Relaxed structures from a DFT study of SiH3(NMe2) adsorbed on bare diamond(100), with symmetric dimers (2×1)

They can include metastable forms and reference structures, such as a clean host or a free molecule. Learned potentials proposed many of the starting structures, and made any amorphous part.

A slab (C130H25NSi), relaxed in r2SCAN+rVV10 with the first 64 atoms held:
157
Lattice="10.0616 0 0 0 10.0616 0 0 0 28" pbc="T T F"
H 0.001 0.067 5
H 2.516 0.067 5
H 5.032 0.066 5
H 7.547 0.067 5
H 0.001 2.549 5.038
H 2.516 2.549 5.038
H 5.032 2.549 5.038
H 7.547 2.549 5.038
H 0 5.096 5.001
H 2.516 5.096 5.001
H 5.031 5.096 5.001
H 7.546 5.096 5.001
H 0 7.579 5.038
H 2.516 7.579 5.038
H 5.031 7.579 5.038
H 7.546 7.579 5.038
C 0.001 0.481 6.013
C 2.516 0.481 6.013
C 5.032 0.481 6.013
C 7.547 0.481 6.013
C 0.001 2.103 6.038
C 2.516 2.103 6.038
C 5.032 2.103 6.038
C 7.547 2.103 6.038
C 0.001 5.511 6.014
C 2.516 5.511 6.014
C 5.031 5.511 6.014
C 7.547 5.511 6.014
C 0 7.133 6.038
C 2.516 7.133 6.038
C 5.031 7.133 6.038
C 7.547 7.133 6.038
C 1.258 0.115 6.818
C 3.774 0.115 6.818
C 6.289 0.115 6.818
C 8.805 0.115 6.818
C 1.258 5.146 6.818
C 3.774 5.146 6.818
C 6.289 5.146 6.818
C 8.804 5.146 6.818
C 1.258 2.451 6.853
C 3.774 2.451 6.853
C 6.289 2.451 6.853
C 8.805 2.451 6.853
C 1.258 7.481 6.852
C 3.774 7.481 6.853
C 6.289 7.481 6.853
C 8.804 7.481 6.853
C 1.258 3.819 7.641
C 3.774 3.819 7.641
C 6.289 3.819 7.641
C 8.804 3.819 7.641
C 1.258 8.85 7.641
C 3.774 8.85 7.641
C 6.289 8.85 7.641
C 8.804 8.85 7.641
C 1.258 1.255 7.83
C 3.774 1.255 7.829
C 6.289 1.255 7.83
C 8.805 1.255 7.829
C 1.258 6.286 7.829
C 3.774 6.286 7.83
C 6.289 6.286 7.83
C 8.804 6.286 7.83
C 0 3.821 8.565
C 2.516 3.821 8.565
C 5.031 3.821 8.565
C 7.546 3.821 8.565
C 0 8.851 8.566
C 2.516 8.852 8.565
C 5.032 8.851 8.566
C 7.546 8.851 8.566
C 0.001 1.257 8.682
C 2.516 1.257 8.681
C 5.031 1.257 8.681
C 7.547 1.257 8.681
C 0 6.289 8.681
C 2.516 6.288 8.681
C 5.032 6.289 8.682
C 7.546 6.288 8.682
C 0.001 2.565 9.438
C 2.516 2.564 9.438
C 5.031 2.565 9.438
C 7.547 2.564 9.438
C 0 7.596 9.439
C 2.516 7.596 9.437
C 5.032 7.596 9.439
C 7.547 7.595 9.44
C 0 0.014 9.601
C 2.516 0.014 9.601
C 5.032 0.014 9.601
C 7.547 0.013 9.601
C 0 5.045 9.6
C 2.516 5.045 9.6
C 5.032 5.045 9.601
C 7.547 5.045 9.6
C 1.259 2.567 10.274
C 3.774 2.566 10.274
C 6.289 2.567 10.274
C 8.804 2.568 10.274
C 1.259 7.596 10.274
C 3.773 7.597 10.274
C 6.29 7.595 10.278
C 8.803 7.594 10.277
C 1.258 0.013 10.544
C 3.774 0.013 10.544
C 6.29 0.013 10.545
C 8.804 0.012 10.544
C 1.259 5.045 10.542
C 3.773 5.045 10.542
C 6.289 5.046 10.543
C 8.804 5.046 10.543
C 1.258 1.377 11.328
C 3.773 1.377 11.329
C 6.289 1.377 11.328
C 8.804 1.377 11.329
C 1.258 6.408 11.326
C 3.773 6.407 11.326
C 6.292 6.409 11.328
C 8.801 6.41 11.327
C 1.258 3.709 11.352
C 3.773 3.709 11.353
C 6.289 3.71 11.352
C 8.804 3.709 11.351
C 1.258 8.738 11.353
C 3.774 8.738 11.353
C 6.292 8.737 11.356
C 8.803 8.737 11.355
C 2.516 1.849 12.011
C 5.031 1.85 12.011
C 0.001 1.852 12.007
C 7.546 1.851 12.009
C 0 3.227 12.026
C 2.516 3.225 12.025
C 5.032 3.225 12.024
C 7.546 3.226 12.024
C 0 6.874 12.011
C 2.516 6.879 12.008
C 5.031 6.875 12.006
C 7.547 6.867 12.034
C 0 8.249 12.021
C 2.516 8.254 12.027
C 5.032 8.252 12.025
C 7.549 8.252 12.032
H 0.065 9.733 14.213
H 5.537 9.15 14.303
H 6.235 0.708 14.48
H 6.986 7.174 14.649
H 8.613 1.524 14.725
N 7.599 9.185 14.691
C 6.267 9.748 14.862
Si 8.976 0.125 15.036
H 8.694 7.42 14.998
C 7.693 7.818 15.181
H 5.95 9.757 15.915
H 7.48 7.756 16.257
H 9.382 0.022 16.469

A slab (C130H25NSi), relaxed in r2SCAN+rVV10 with the first 64 atoms held:
157
Lattice="10.0616 0 0 0 10.0616 0 0 0 28" pbc="T T F"
H 0.001 0.067 5
H 2.516 0.067 5
H 5.032 0.066 5
H 7.547 0.067 5
H 0.001 2.549 5.038
H 2.516 2.549 5.038
H 5.032 2.549 5.038
H 7.547 2.549 5.038
H 0 5.096 5.001
H 2.516 5.096 5.001
H 5.031 5.096 5.001
H 7.546 5.096 5.001
H 0 7.579 5.038
H 2.516 7.579 5.038
H 5.031 7.579 5.038
H 7.546 7.579 5.038
C 0.001 0.481 6.013
C 2.516 0.481 6.013
C 5.032 0.481 6.013
C 7.547 0.481 6.013
C 0.001 2.103 6.038
C 2.516 2.103 6.038
C 5.032 2.103 6.038
C 7.547 2.103 6.038
C 0.001 5.511 6.014
C 2.516 5.511 6.014
C 5.031 5.511 6.014
C 7.547 5.511 6.014
C 0 7.133 6.038
C 2.516 7.133 6.038
C 5.031 7.133 6.038
C 7.547 7.133 6.038
C 1.258 0.115 6.818
C 3.774 0.115 6.818
C 6.289 0.115 6.818
C 8.805 0.115 6.818
C 1.258 5.146 6.818
C 3.774 5.146 6.818
C 6.289 5.146 6.818
C 8.804 5.146 6.818
C 1.258 2.451 6.853
C 3.774 2.451 6.853
C 6.289 2.451 6.853
C 8.805 2.451 6.853
C 1.258 7.481 6.852
C 3.774 7.481 6.853
C 6.289 7.481 6.853
C 8.804 7.481 6.853
C 1.258 3.819 7.641
C 3.774 3.819 7.641
C 6.289 3.819 7.641
C 8.804 3.819 7.641
C 1.258 8.85 7.641
C 3.774 8.85 7.641
C 6.289 8.85 7.641
C 8.804 8.85 7.641
C 1.258 1.255 7.83
C 3.774 1.255 7.829
C 6.289 1.255 7.83
C 8.805 1.255 7.829
C 1.258 6.286 7.829
C 3.774 6.286 7.83
C 6.289 6.286 7.83
C 8.804 6.286 7.83
C 0.001 3.82 8.566
C 2.516 3.821 8.566
C 5.032 3.821 8.565
C 7.547 3.821 8.566
C 0.001 8.852 8.565
C 2.516 8.852 8.565
C 5.031 8.852 8.565
C 7.546 8.852 8.565
C 0.001 1.258 8.681
C 2.516 1.258 8.681
C 5.031 1.258 8.681
C 7.547 1.258 8.681
C 0.001 6.288 8.681
C 2.516 6.288 8.681
C 5.031 6.288 8.682
C 7.547 6.288 8.682
C 0.001 2.564 9.44
C 2.515 2.566 9.439
C 5.032 2.565 9.437
C 7.548 2.565 9.439
C 0.001 7.595 9.437
C 2.516 7.595 9.438
C 5.031 7.595 9.438
C 7.546 7.596 9.438
C 0.001 0.014 9.599
C 2.516 0.014 9.6
C 5.032 0.014 9.6
C 7.547 0.014 9.6
C 0 5.044 9.602
C 2.515 5.044 9.602
C 5.032 5.045 9.601
C 7.547 5.045 9.602
C 1.256 2.563 10.278
C 3.774 2.567 10.273
C 6.289 2.567 10.274
C 8.806 2.563 10.278
C 1.258 7.598 10.274
C 3.774 7.597 10.274
C 6.289 7.599 10.274
C 8.805 7.599 10.273
C 1.258 0.015 10.542
C 3.774 0.014 10.541
C 6.289 0.014 10.542
C 8.805 0.015 10.541
C 1.257 5.043 10.546
C 3.773 5.044 10.544
C 6.29 5.044 10.544
C 8.805 5.043 10.545
C 1.255 1.377 11.327
C 3.775 1.376 11.325
C 6.289 1.376 11.327
C 8.808 1.378 11.325
C 1.258 6.408 11.328
C 3.774 6.408 11.329
C 6.289 6.409 11.329
C 8.804 6.409 11.327
C 8.804 8.741 11.349
C 1.255 3.704 11.358
C 3.774 3.707 11.353
C 6.29 3.707 11.354
C 8.807 3.705 11.357
C 1.258 8.741 11.351
C 3.774 8.74 11.353
C 6.289 8.74 11.352
C 0 1.83 12.036
C 2.517 1.845 12.003
C 5.032 1.848 12.008
C 7.548 1.845 12.006
C -0.001 3.215 12.036
C 2.516 3.221 12.026
C 5.032 3.224 12.026
C 7.548 3.221 12.025
C -0.001 6.883 12.008
C 2.516 6.882 12.009
C 5.032 6.881 12.012
C 7.547 6.886 12.004
C 0 8.258 12.023
C 2.515 8.257 12.025
C 5.031 8.256 12.024
C 7.547 8.261 12.029
H 1.987 4.683 14.09
H 8.083 5.539 14.055
H 0.809 5.977 14.363
H 1.395 2.404 14.659
N 0.082 4.033 14.694
C 1.158 5.01 14.73
H 9.775 1.99 14.993
Si 8.552 4.593 15.1
C 0.493 2.728 15.185
H 7.66 3.416 15.191
H 1.557 5.15 15.745
H 0.712 2.74 16.263
H 8.538 5.322 16.403

A slab (C130H25NSi), relaxed in r2SCAN+rVV10 with the first 64 atoms held:
157
Lattice="10.0616 0 0 0 10.0616 0 0 0 28" pbc="T T F"
H 0.001 0.067 5
H 2.516 0.067 5
H 5.032 0.066 5
H 7.547 0.067 5
H 0.001 2.549 5.038
H 2.516 2.549 5.038
H 5.032 2.549 5.038
H 7.547 2.549 5.038
H 0 5.096 5.001
H 2.516 5.096 5.001
H 5.031 5.096 5.001
H 7.546 5.096 5.001
H 0 7.579 5.038
H 2.516 7.579 5.038
H 5.031 7.579 5.038
H 7.546 7.579 5.038
C 0.001 0.481 6.013
C 2.516 0.481 6.013
C 5.032 0.481 6.013
C 7.547 0.481 6.013
C 0.001 2.103 6.038
C 2.516 2.103 6.038
C 5.032 2.103 6.038
C 7.547 2.103 6.038
C 0.001 5.511 6.014
C 2.516 5.511 6.014
C 5.031 5.511 6.014
C 7.547 5.511 6.014
C 0 7.133 6.038
C 2.516 7.133 6.038
C 5.031 7.133 6.038
C 7.547 7.133 6.038
C 1.258 0.115 6.818
C 3.774 0.115 6.818
C 6.289 0.115 6.818
C 8.805 0.115 6.818
C 1.258 5.146 6.818
C 3.774 5.146 6.818
C 6.289 5.146 6.818
C 8.804 5.146 6.818
C 1.258 2.451 6.853
C 3.774 2.451 6.853
C 6.289 2.451 6.853
C 8.805 2.451 6.853
C 1.258 7.481 6.852
C 3.774 7.481 6.853
C 6.289 7.481 6.853
C 8.804 7.481 6.853
C 1.258 3.819 7.641
C 3.774 3.819 7.641
C 6.289 3.819 7.641
C 8.804 3.819 7.641
C 1.258 8.85 7.641
C 3.774 8.85 7.641
C 6.289 8.85 7.641
C 8.804 8.85 7.641
C 1.258 1.255 7.83
C 3.774 1.255 7.829
C 6.289 1.255 7.83
C 8.805 1.255 7.829
C 1.258 6.286 7.829
C 3.774 6.286 7.83
C 6.289 6.286 7.83
C 8.804 6.286 7.83
C 0 3.822 8.565
C 2.516 3.821 8.565
C 5.032 3.821 8.565
C 7.547 3.821 8.565
C 7.547 8.849 8.565
C 0 8.851 8.566
C 2.516 8.851 8.564
C 5.032 8.851 8.566
C 0.001 1.257 8.681
C 2.516 1.257 8.681
C 5.031 1.257 8.681
C 7.547 1.257 8.68
C 0 6.29 8.683
C 2.516 6.288 8.68
C 5.032 6.29 8.683
C 7.547 6.288 8.681
C 0 2.565 9.438
C 2.516 2.564 9.438
C 5.032 2.565 9.438
C 7.547 2.564 9.438
C 2.516 7.594 9.437
C 5.036 7.597 9.443
C 7.547 7.592 9.439
C 10.058 7.597 9.443
C 0 0.014 9.599
C 2.516 0.014 9.6
C 5.032 0.014 9.599
C 7.547 0.013 9.597
C 2.516 5.044 9.6
C 5.033 5.045 9.601
C 7.547 5.043 9.599
C 10.06 5.045 9.601
C 1.258 2.566 10.274
C 3.774 2.566 10.274
C 6.29 2.565 10.274
C 8.804 2.565 10.274
C 1.257 7.599 10.273
C 3.775 7.599 10.273
C 6.299 7.592 10.284
C 8.794 7.592 10.285
C 1.258 0.013 10.542
C 3.774 0.013 10.542
C 6.29 0.01 10.539
C 8.804 0.01 10.539
C 1.258 5.045 10.542
C 3.774 5.045 10.542
C 6.291 5.048 10.542
C 8.802 5.048 10.542
C 1.258 1.376 11.328
C 3.774 1.376 11.328
C 6.29 1.374 11.328
C 8.804 1.374 11.328
C 1.258 6.407 11.326
C 3.773 6.407 11.326
C 6.309 6.411 11.328
C 8.784 6.411 11.329
C 6.293 8.731 11.34
C 8.8 8.731 11.341
C 1.258 3.709 11.353
C 3.774 3.709 11.353
C 6.29 3.711 11.353
C 8.803 3.711 11.353
C 1.255 8.739 11.351
C 3.776 8.739 11.351
C 0 1.848 12.01
C 2.516 1.849 12.009
C 5.032 1.848 12.01
C 7.547 1.843 12.018
C -0.001 3.224 12.025
C 2.516 3.224 12.025
C 5.033 3.224 12.025
C 7.547 3.222 12.021
C 2.516 6.88 12.01
C 5.037 6.88 11.99
C 10.056 6.879 11.991
C 2.516 8.257 12.022
C 5.036 8.259 12.029
C 10.057 8.259 12.029
C 7.546 6.807 12.108
C 7.546 8.28 12.084
H 7.543 8.888 13.2
H 6.215 5.639 14.522
H 8.702 5.596 14.569
Si 7.5 8.823 14.914
H 5.374 7.046 15.18
H 9.57 6.992 15.215
N 7.473 7.172 15.223
C 6.242 6.4 15.307
C 8.684 6.37 15.341
H 6.234 9.487 15.294
H 8.766 9.455 15.342
H 6.176 5.908 16.284
H 8.723 5.896 16.328

A slab (C130H25NSi), relaxed in r2SCAN+rVV10 with the first 64 atoms held:
157
Lattice="10.0616 0 0 0 10.0616 0 0 0 28" pbc="T T F"
H 0.001 0.067 5
H 2.516 0.067 5
H 5.032 0.066 5
H 7.547 0.067 5
H 0.001 2.549 5.038
H 2.516 2.549 5.038
H 5.032 2.549 5.038
H 7.547 2.549 5.038
H 0 5.096 5.001
H 2.516 5.096 5.001
H 5.031 5.096 5.001
H 7.546 5.096 5.001
H 0 7.579 5.038
H 2.516 7.579 5.038
H 5.031 7.579 5.038
H 7.546 7.579 5.038
C 0.001 0.481 6.013
C 2.516 0.481 6.013
C 5.032 0.481 6.013
C 7.547 0.481 6.013
C 0.001 2.103 6.038
C 2.516 2.103 6.038
C 5.032 2.103 6.038
C 7.547 2.103 6.038
C 0.001 5.511 6.014
C 2.516 5.511 6.014
C 5.031 5.511 6.014
C 7.547 5.511 6.014
C 0 7.133 6.038
C 2.516 7.133 6.038
C 5.031 7.133 6.038
C 7.547 7.133 6.038
C 1.258 0.115 6.818
C 3.774 0.115 6.818
C 6.289 0.115 6.818
C 8.805 0.115 6.818
C 1.258 5.146 6.818
C 3.774 5.146 6.818
C 6.289 5.146 6.818
C 8.804 5.146 6.818
C 1.258 2.451 6.853
C 3.774 2.451 6.853
C 6.289 2.451 6.853
C 8.805 2.451 6.853
C 1.258 7.481 6.852
C 3.774 7.481 6.853
C 6.289 7.481 6.853
C 8.804 7.481 6.853
C 1.258 3.819 7.641
C 3.774 3.819 7.641
C 6.289 3.819 7.641
C 8.804 3.819 7.641
C 1.258 8.85 7.641
C 3.774 8.85 7.641
C 6.289 8.85 7.641
C 8.804 8.85 7.641
C 1.258 1.255 7.83
C 3.774 1.255 7.829
C 6.289 1.255 7.83
C 8.805 1.255 7.829
C 1.258 6.286 7.829
C 3.774 6.286 7.83
C 6.289 6.286 7.83
C 8.804 6.286 7.83
C 0 3.821 8.565
C 2.516 3.821 8.565
C 5.031 3.821 8.566
C 7.546 3.821 8.566
C 0 8.851 8.565
C 2.516 8.851 8.566
C 5.031 8.851 8.566
C 7.546 8.851 8.566
C 0.001 1.257 8.681
C 2.516 1.257 8.681
C 5.031 1.257 8.681
C 7.547 1.257 8.681
C 0 6.288 8.681
C 2.516 6.288 8.681
C 5.031 6.289 8.683
C 7.547 6.288 8.682
C 0.001 2.565 9.438
C 2.516 2.564 9.438
C 5.031 2.565 9.437
C 7.547 2.564 9.438
C 0.001 7.595 9.437
C 2.517 7.594 9.439
C 5.031 7.596 9.44
C 7.546 7.594 9.439
C 0.001 0.014 9.6
C 2.516 0.014 9.6
C 5.031 0.014 9.6
C 7.547 0.014 9.6
C 0.001 5.045 9.601
C 2.516 5.046 9.602
C 5.031 5.046 9.602
C 7.546 5.046 9.602
C 1.258 2.566 10.274
C 3.774 2.566 10.273
C 6.289 2.566 10.273
C 8.805 2.566 10.274
C 1.258 7.596 10.274
C 3.775 7.599 10.278
C 6.287 7.6 10.278
C 8.805 7.596 10.274
C 1.258 0.014 10.542
C 3.773 0.013 10.542
C 6.289 0.013 10.542
C 8.805 0.014 10.542
C 1.259 5.045 10.544
C 3.775 5.047 10.546
C 6.288 5.047 10.546
C 8.804 5.045 10.544
C 1.258 1.376 11.328
C 3.774 1.376 11.326
C 6.289 1.376 11.326
C 8.805 1.376 11.328
C 1.259 6.409 11.328
C 3.776 6.412 11.334
C 6.287 6.412 11.334
C 8.804 6.409 11.328
C 1.258 3.708 11.353
C 3.774 3.708 11.352
C 6.289 3.708 11.352
C 8.805 3.708 11.353
C 1.258 8.74 11.351
C 3.777 8.74 11.351
C 6.286 8.74 11.351
C 8.805 8.74 11.351
C 0.001 1.849 12.01
C 2.516 1.848 12.009
C 5.031 1.848 12.007
C 7.546 1.848 12.009
C 0.001 3.224 12.027
C 2.516 3.223 12.024
C 5.031 3.223 12.024
C 7.546 3.223 12.024
C 0.001 6.88 12.011
C 2.516 6.882 12.013
C 5.031 6.891 12.02
C 7.547 6.882 12.013
C 0.001 8.255 12.024
C 2.516 8.258 12.019
C 5.031 8.276 12.049
C 7.547 8.258 12.02
H 3.835 4.291 14.17
H 6.23 4.291 14.172
H 2.941 5.766 14.575
H 7.122 5.766 14.582
N 5.031 5.95 14.637
C 3.82 5.167 14.826
C 6.242 5.167 14.829
H 3.805 8.259 14.867
H 6.258 8.258 14.869
Si 5.031 7.556 15.306
H 3.71 4.801 15.858
H 6.348 4.8 15.861
H 5.029 7.493 16.798

A slab (C130H25NSi), relaxed in r2SCAN+rVV10 with the first 64 atoms held:
157
Lattice="10.0616 0 0 0 10.0616 0 0 0 28" pbc="T T F"
H 0.001 0.067 5
H 2.516 0.067 5
H 5.032 0.066 5
H 7.547 0.067 5
H 0.001 2.549 5.038
H 2.516 2.549 5.038
H 5.032 2.549 5.038
H 7.547 2.549 5.038
H 0 5.096 5.001
H 2.516 5.096 5.001
H 5.031 5.096 5.001
H 7.546 5.096 5.001
H 0 7.579 5.038
H 2.516 7.579 5.038
H 5.031 7.579 5.038
H 7.546 7.579 5.038
C 0.001 0.481 6.013
C 2.516 0.481 6.013
C 5.032 0.481 6.013
C 7.547 0.481 6.013
C 0.001 2.103 6.038
C 2.516 2.103 6.038
C 5.032 2.103 6.038
C 7.547 2.103 6.038
C 0.001 5.511 6.014
C 2.516 5.511 6.014
C 5.031 5.511 6.014
C 7.547 5.511 6.014
C 0 7.133 6.038
C 2.516 7.133 6.038
C 5.031 7.133 6.038
C 7.547 7.133 6.038
C 1.258 0.115 6.818
C 3.774 0.115 6.818
C 6.289 0.115 6.818
C 8.805 0.115 6.818
C 1.258 5.146 6.818
C 3.774 5.146 6.818
C 6.289 5.146 6.818
C 8.804 5.146 6.818
C 1.258 2.451 6.853
C 3.774 2.451 6.853
C 6.289 2.451 6.853
C 8.805 2.451 6.853
C 1.258 7.481 6.852
C 3.774 7.481 6.853
C 6.289 7.481 6.853
C 8.804 7.481 6.853
C 1.258 3.819 7.641
C 3.774 3.819 7.641
C 6.289 3.819 7.641
C 8.804 3.819 7.641
C 1.258 8.85 7.641
C 3.774 8.85 7.641
C 6.289 8.85 7.641
C 8.804 8.85 7.641
C 1.258 1.255 7.83
C 3.774 1.255 7.829
C 6.289 1.255 7.83
C 8.805 1.255 7.829
C 1.258 6.286 7.829
C 3.774 6.286 7.83
C 6.289 6.286 7.83
C 8.804 6.286 7.83
C 0.001 3.821 8.564
C 2.516 3.82 8.565
C 5.028 3.821 8.558
C 7.55 3.821 8.557
C 2.521 8.846 8.572
C 10.056 8.846 8.576
C 5.03 8.851 8.566
C 7.549 8.852 8.567
C 0.001 1.255 8.681
C 2.515 1.255 8.68
C 5.03 1.258 8.676
C 7.549 1.259 8.677
C 2.519 6.288 8.685
C 5.032 6.294 8.681
C 7.547 6.294 8.682
C 10.058 6.29 8.688
C 0.003 2.562 9.435
C 2.515 2.563 9.436
C 5.029 2.565 9.429
C 7.549 2.567 9.429
C 5.039 7.601 9.448
C 2.528 7.587 9.457
C 7.54 7.601 9.45
C 10.046 7.588 9.465
C 2.517 0.011 9.599
C 5.031 0.015 9.592
C 7.548 0.016 9.594
C 10.06 0.01 9.602
C -0.001 5.045 9.601
C 2.517 5.044 9.601
C 5.028 5.042 9.583
C 7.549 5.042 9.583
C 1.259 2.563 10.273
C 3.773 2.562 10.268
C 6.288 2.573 10.258
C 8.808 2.568 10.266
C 1.259 7.588 10.281
C 3.806 7.586 10.311
C 6.293 7.617 10.296
C 8.761 7.587 10.327
C 1.258 0.008 10.542
C 3.776 0.007 10.534
C 6.291 0.019 10.525
C 8.801 0.01 10.542
C 1.259 5.043 10.542
C 3.777 5.041 10.541
C 8.801 5.042 10.539
C 6.287 5.052 10.495
C 6.288 6.436 11.222
C 1.258 1.373 11.327
C 3.776 1.372 11.322
C 6.29 1.387 11.299
C 8.805 1.377 11.319
C 3.773 3.706 11.345
C 6.289 3.717 11.327
C 8.805 3.708 11.339
C 1.259 6.402 11.326
C 3.792 8.727 11.342
C 6.287 8.749 11.347
C 1.259 3.707 11.352
C 3.805 6.39 11.357
C 8.768 6.385 11.362
C 1.26 8.732 11.35
C 8.782 8.735 11.372
C 2.518 1.845 12.007
C 5.037 1.849 12
C 10.06 1.847 12.009
C 7.545 1.869 11.974
C -0.001 3.224 12.018
C 2.518 3.221 12.023
C 5.035 3.224 12
C 7.545 3.239 12.011
C 2.527 6.871 12.01
C 10.055 6.864 12.013
C 2.526 8.25 12.019
C 10.058 8.243 12.009
C 5.086 6.747 12.145
C 5.039 8.37 12.145
C 7.482 6.725 12.151
C 7.516 8.364 12.213
H 5.009 8.779 13.15
H 6.124 0.333 13.503
Si 6.254 6.146 13.549
N 7.43 8.741 13.616
H 6.252 4.679 13.751
H 7.783 0.764 13.942
C 7.003 10.053 14.04
H 8.758 7.242 14.283
H 9.426 8.867 14.369
C 8.501 8.281 14.482
H 6.173 6.772 14.889
H 6.736 9.993 15.1
H 8.161 8.373 15.517
